Calculated properties

formula & space group & system & functional & remark & E_f [eV per atom] \\
\hline
Cd5BeSSe5 & P3m1 & - & PBEsol & - & -0.52 \\
Na2CdSiSeS3 & P2 & - & HSE06 & - & -0.95 \\
monoclinic C6H4BCl3N2S & C2/m & - & rVV10 & - & -0.30 \\
monoclinic LaNiAl & C2/m & - & OFR2 & doubtful: it includes the strain energy of another functional's geometry & -0.55 \\
orthorhombic PbPd6Bi & Cmmm & Cmmm order & PBEsol & - & -0.28 \\
tetragonal Ni4Au5 & I4/mmm & - & SevenNet-0 (machine-learned potential) & doubtful: it relaxed to a cell whose proportions differ from the given one's by over 8% & 0.11 \\
trigonal AuAgF6 & P3 & - & r2SCAN & - & -1.14 \\
TiAu2 & P6/mmm & - & r2SCAN & - & -0.34 \\
rhombohedral TaV2C2 & R-3m & - & RPA@r2SCAN & - & -0.58 \\
orthorhombic La2CoFeSi4 & Amm2 & - & N12 & - & -0.91 \\
hexagonal ZnHgSb & P63mc & - & PBEsol & - & 0.15 \\
orthorhombic MnFe3PtCo & Pmm2 & - & r2SCAN & doubtful & -0.07 \\
cubic Zn3GeO & Pm-3m & - & LDA & - & -0.20 \\
cubic MnRhCoAl & F-43m & - & r2SCAN+rVV10 & - & -0.59 \\
hexagonal Cs4RbKSb2 & P-6m2 & - & PET-MAD-S 1.6 (machine-learned potential) & - & -0.55 \\
Heusler NbCo2Al & - & - & PBEsol & - & -0.44 \\